| Formula | Symmetry | Case | Theory | Remark | Result |
|---|---|---|---|---|---|
| monoclinic HfO2 | P21/c | Au on Hf's site, net spin 0 μB at charge -3 and 1 μB at charge -4 | DD-r2SCAN | it has rearranged away from the named sites; one charge is never the lowest (negative U); such values missed their lab check | relaxation energy in charge state -3, from the equilibrium geometry of charge state -4 2.05 eV; Huang-Rhys parameter for charge state -3, from the relaxed geometry of charge state -4 88; effective phonon frequency ħΩ for charge state -3 in the -3/-4 configuration coordinate diagram 21 meV; effective phonon frequency ħΩ for charge state -4 in the -3/-4 configuration coordinate diagram 18 meV |
| HfZrO4 | Pc | Pt on Hf's site, net spin 1 μB at charge -5 and 0 μB at charge -6 | HISS | it has rearranged away from the named sites; one charge is never the lowest (negative U); an unsure charge correction; such values missed their lab check | relaxation energy in charge state -5, from the equilibrium geometry of charge state -6 1.09 eV; Huang-Rhys parameter for charge state -5, from the relaxed geometry of charge state -6 36; effective phonon frequency ħΩ for charge state -5 in the -5/-6 configuration coordinate diagram 24 meV; relaxation energy in charge state -6, from the equilibrium geometry of charge state -5 1.14 eV; Huang-Rhys parameter for charge state -6, from the relaxed geometry of charge state -5 38; effective phonon frequency ħΩ for charge state -6 in the -5/-6 configuration coordinate diagram 25 meV |